{"compound": "Nb2Mo3O14", "space_group": "Cm", "system": "(010) surface", "method": "HSE06, as a correction to r²SCAN+rVV10", "ionisation energy by HSE06 [eV]": 9.44, "electron affinity by HSE06 at the most stable face [eV]": 6.32}